Crystal & System & Method & Remark & Result \\
\hline
amorphous Ga2O3 & O atom (bonded to 3 Ga; 3.38 Å from the defect) at an O vacancy with one H 3.0 Å away (charge -1; as H on metal; the missing O was bonded to 3 Ga; the metals nearest to the vacant site are Ga at 1.5 Å, Ga at 1.8 Å, Ga at 2.3 Å, Ga at 3.2 Å and Ga at 3.5 Å) & HSE06 on r2SCAN geometries & such values missed their lab check; a learned potential made the glass; metals trap two of the electrons & quadrupole coupling C_Q of ¹⁷O 5.86 MHz \\
amorphous-phase GeSe2 & reaction Ge-Se + HCl → Ge-Cl + H-Se of one molecule with one Ge-Se bond, one bond selected for low E_TS, r = 2.44 Å, CN(attacked Ge) = 2 Se, CN(leaving Se) = 2 Ge, θ(Ge–Se–Ge) = 94° & r2SCAN+rVV10 & barely checked against measurements; a learned potential made the glass; probably about 0.2 eV too low, to judge by coupled cluster on molecules; the attacked bond doesn't fully break & transition-state energy (relative to the free gas and the empty glass) 0.36 eV; activation barrier (from the molecule's lowest state beside the bond) 0.51 eV \\
β-Si3N4(0001) with 6.0 NH2/nm² and 6.0 NH/nm² & band of the scissor of NH2 bonded to Si (one mode per cell) at the reacting site before the step N-H* + SiHCl3 → N-SiHCl2* + HCl, slab model with a cell area of 1.5 nm² & rev-vdW-DF2 & not checked against measurements & infrared intensity (per cell, field normal to the surface) 28 km/mol \\
cubic diamond (C) & Al-vacancy complex, N↑ − N↓ equivalent to 1 μB at q = -2 and 0 μB at q = -3 & HISS & an unsure charge correction; this method missed its lab check & transition level above valence band (-2/-3) 3.93 eV; transition level below conduction band (-2/-3) 2.09 eV \\
alpha-quartz SiO2 & Si-site Ag, N↑ − N↓ equivalent to 0 μB at q = -1 and 1 μB at q = -2 & DFT-r2SCAN & a lower electronic state was found; such energies were too low in their lab check & vertical emission energy if radiative (electron capture at charge -1) 1.40 eV; vertical photoionization energy (electron release from charge -2) 3.73 eV; vertical emission energy if radiative (hole capture at charge -2) 2.88 eV; vertical photoionization energy (hole release from charge -1) 5.21 eV \\
gaseous AsI3 & name: arsenic triiodide & binary-encounter-Bethe (BEB) theory on G0W0 levels//ωB97X-D3(BJ) & not checked against measurements & electron energy at the peak of the ionization cross section 52 eV \\
reaction CH* → C* + H* on Ni-terminated δ-Ni2Si(100) (axes b < a < c) precovered with 13.4 Si per nm² & periodic surface cell of 1.05 square nanometres & harmonic transition-state theory on r2SCAN+rVV10//rev-vdW-DF2 & the same calculation in rev-vdW-DF2 missed its lab check on clean surfaces' barriers & log10 of the forward rate constant in s⁻¹ (200 °C) -6.0; log10 of the forward rate constant in s⁻¹ (300 °C) -2.6; log10 of the forward rate constant in s⁻¹ (400 °C) -0.2 \\
reaction Ir(MeCp)* + O* → Ir(cyclo[C(CH2)CHCHCHCH])* + OH* on Ir(100) & - & optB88-vdW//rev-vdW-DF2 & the same calculation in rev-vdW-DF2 missed its lab check & activation barrier from the separately adsorbed reactants 1.05 eV \\